DFT results

compound; symmetry; functional; result
LaRu₃C; Pm-3m, No. 221; r²SCAN; volume 14.9 Å³/atom
orthorhombic ZrMo₂O₈; -; DD-r2SCANH with spin-orbit coupling; minimum direct energy gap less the fundamental gap with the dielectric-dependent hybrid DD-r²SCANH 0.15 eV
AlSbO4; R32; r2SCAN+rVV10; total magnetic moment per atom 0.00 Bohr magnetons per atom
TlCu₄Se₃; P4/mmm, No. 123; r2SCAN+rVV10; volume 18.9 Å³/atom